monoclinic calcium iron nitride Ca8Fe3N8 (C2/m, no. 12)
functional: r2SCAN
mean Bader charge (Ca): 1.45 e
mean Bader charge (Fe): 0.57 e
mean Bader charge (N): -1.66 e

Sc3Cu2Zn9 (Immm)
functional: r2SCAN
electrons per atom (filled shells, Sc 3d): 2.2
band centre from the Fermi level (filled shells, Sc 3d): -1.67 eV
electrons per atom (filled shells, Cu 3d): 9.8
band centre from the Fermi level (filled shells, Cu 3d): -3.32 eV
electrons per atom (filled shells, Zn 3d): 10
band centre from the Fermi level (filled shells, Zn 3d): -7.45 eV

tetragonal francium zinc fluoride FrZnF4 (I4/mcm, no. 140)
functional: r2SCAN
volume: 17.0 Å³ per atom

SrLa7Cu3ZnO16 (P1)
functional: r²SCAN shifted to the HSE06 gap
calculated onset above band gap: 0.28 eV
onset of direct absorption at 10 per μm: 0.79 eV
direct absorption at 589 nm: 14 per μm
efficiency of an ideal solar cell 0.5 μm thick by direct absorption: 9.6 %

tetragonal intermetallic Nb2FePd (P4/mmm, no. 123)
functional: r2SCAN
field gradient Vzz (Nb): -0.87 ×10²¹ V/m²
field gradient's asymmetry (Nb): 0.00
quadrupole coupling size (Nb): 6.74 MHz
highest NQR line (Nb): 1.12 MHz
field gradient Vzz (Fe): -0.60 ×10²¹ V/m²
field gradient's asymmetry (Fe): 0.00

tetragonal intermetallic Sm2Cu2In (P4/mbm, no. 127)
functional: r2SCAN
width of hyperbolic range: 0.00 eV
mean interband ε2 from 800 to 2500 nm: 34

Rb5PtAs2 (P63/mmc)
functional: r²SCAN+rVV10
formation energy: -0.47 eV per atom

Fe3CrSb2(PO4)6 (R3)
functional: HSE06
calculated band gap: 3.52 eV

CaHfO3 (P4mm)
functional: r2SCAN
elastic constant (C11): 282 GPa
elastic constant (C12): 70.4 GPa
elastic constant (C13): 102 GPa
elastic constant (C33): 181 GPa
elastic constant (C44): 10.7 GPa
elastic constant (C66): 81.5 GPa

C12H10Br2FeN2O6 (P21/c)
functional: r²SCAN+rVV10
electron mass (at 18° from c): 5.2 m_e
electron mass (along b): 6.7 m_e
electron mass (at 18° from the normal to the bc plane): 13 m_e

MoCuP2 (P63/mmc)
functional: r2SCAN
interband ε2 (0.5 eV): 14
interband ε2 (0.75 eV): 16
interband ε2 (1 eV): 24
interband ε2 (1.25 eV): 25
interband ε2 (1.5 eV): 17
interband ε2 (2 eV): 15

hexagonal calcium cobalt germanide CaCo3Ge2 (P6/mmm, no. 191)
functional: r2SCAN
quadrupole coupling size (Co): 61.2 MHz
highest NQR line (Co): 12.7 MHz
field gradient Vzz (Ge): -10.3 ×10²¹ V/m²
field gradient's asymmetry (Ge): 0.00
quadrupole coupling size (Ge): 49.0 MHz
highest NQR line (Ge): 8.17 MHz

triclinic C12H12N4S2 (P-1, no. 2)
functional: r²SCAN+rVV10
mean Bader basin volume (C): 9.9 Å³
mean Bader basin volume (H): 5.0 Å³
mean Bader basin volume (N): 15.8 Å³
mean Bader basin volume (S): 30.4 Å³

FeScO3 (P63/mmc)
functional: HSE06
calculated least direct gap: 3.18 eV

rhombohedral intermetallic Sr2Pd7 (R-3m, no. 166)
functional: r2SCAN
log moment slope with log volume: 2.94
hydrostatic bulk modulus: 108 GPa

orthorhombic In2FeTeO8 (Cmmm, no. 65)
functional: r²SCAN+U
largest spin moment within a sphere: 3.39 μB